Computed values

* Si3C (P-4m2): DFT (PBEsol) near-Fermi-level density of states (DOS, window half-width ≈ 0.4 eV) 0.150 states/eV per atom
* L12 MnNi3 (Pm-3m), neutral C interstitial, 32-atom cell: DFT (PBEsol) (remark: doubtful) near-Fermi-level density of states (DOS, window half-width ≈ 0.4 eV) 0.893 states/eV per atom, spin polarization near the Fermi level 8.63 %
* ullmannite-type PdSbTe: DFT (r2SCAN) near-Fermi-level density of states (DOS, window half-width ≈ 0.4 eV) 0.429 states/eV per atom
* CuAu-ordered GaSb0.5As0.5: DFT (PBEsol) (remark: doubtful) near-Fermi-level density of states (DOS, window half-width ≈ 0.4 eV) 0.030 states/eV per atom